First-principles data

- thermal ALD cycle Mo(CH<sub>2</sub>CHCHCH<sub>2</sub>)<sub>3</sub>/purge/HI/purge/H<sub>2</sub>/purge for Mo growth on Mo(110), doses: 10 Pa for 2 s then 100 Pa for 10 s then 100 Pa for 10 s, with 5 s purges: a mean-field microkinetic model on rev-vdW-DF2 (worse than guessing on published processes) (remark: this model missed its lab check; the precursor already loosens a ligand as it lands; the model has no sink for the precursor's carbon, so any that stays limits growth; no growth of Mo, with solid C favoured; that may be false, as this functional puts deposition too far uphill) net areal density of Mo atoms added per cycle at 300 °C 0.012 atoms/nm², net areal density of Mo atoms added per cycle at 400 °C 0.019 atoms/nm²